First-principles data

Within PBEsol on r²SCAN geometries, the point defect Ni_C in cubic CTi (No. 225) (chemical potentials bounded by the elemental phases or spontaneous vacancy formation, competing compounds not considered) (remark: not checked against measurements) is found to have an E_sol(Ni), Ti-rich, μ_Ni = E_bulk(Ni) of 2.79 eV and an E_sol(Ni), C-rich, μ_Ni = E_bulk(Ni) of 3.46 eV.

Within rev-vdW-DF2 on r²SCAN+rVV10 geometries, one H2 molecule in non-crystalline Si3N4 (lowest-energy site in one cell, centered 2.39 Å from the nearest atom of the pristine glass, shortest contact H–N 2.24 Å) (remark: not checked against measurements; a learned potential made the glass; for the intact gas, which may also react with the glass) is found to have a binding energy of the dissolved species in the host (free gas as zero, negative if bound) of 0.38 eV.